Computed values

Crystal; Space group; Theory; Result
Cs2TiSnO4; Pmmn; DFT-r2SCAN; "hole mass (along b) 1.8 m_e; hole mass (along a) 3.0 m_e; hole mass (along c) 14 m_e"
Fe3Ni5; Cmmm; DFT-r2SCAN; "width of hyperbolic range 0.00 eV; mean interband ε2 from 800 to 2500 nm 29"
Pd2CuIn3; P4/mmm; DFT-r2SCAN; formation energy -0.4 eV/atom
cubic perovskite BaCeO3; -; r2SCAN shifted to the HSE06 gap; "onset of direct absorption at 10 per μm 5.06 eV; direct absorption at 589 nm 0.00 per μm; efficiency of an ideal solar cell 0.5 μm thick by direct absorption 0.0 %"
CaB4Se7; Pmn21; r2SCAN shifted to the HSE06 gap; "refractive index at 589 nm (along a) 2.75; refractive index at 589 nm (along b) 2.70; refractive index at 589 nm (along c) 2.74"
LiCu2Sn; P63/mmc; DFT-r2SCAN; "interband ε2 (3 eV) 21; interband ε2 (5 eV) 6.2"
Ca2RhP; Amm2; DFT-r2SCAN; "nearest neighbours (Rh–P) 2.32 Å; nearest neighbours (Ca–P) 2.83 Å; nearest neighbours (Ca–Rh) 2.83 Å"
InIrO4; I41md; DFT-r2SCAN; "sunlight absorbed by an opaque piece 69 %; daylight through a 10 nm film 55 %; width of hyperbolic range 0.00 eV; mean interband ε2 from 800 to 2500 nm 11"
Ba3Rh3In2; Pnma; DFT-r2SCAN; "states at the Fermi level per eV per atom of its element (Ba 5d) 0.46; states at the Fermi level per eV per atom of its element (Rh 4d) 0.53; states at the Fermi level per eV per atom of its element (In 5s) 0.067; states at the Fermi level per eV per atom of its element (In 5p) 0.74"
Ca2Cu2Ga; Immm; DFT-r2SCAN; "nearest neighbours (Cu–Ga) 2.53 Å; nearest neighbours (Ca–Cu) 3.06 Å"
Nb3Se3S; P63/m; DFT-r2SCAN; "colour CIELAB (L*) 72; colour CIELAB (a*) -3; colour CIELAB (b*) 7; colour CIELAB (C*) 8"
Ni2Pd8Ag; C2/m; DFT-r2SCAN; states at the Fermi level 0.69 per eV per atom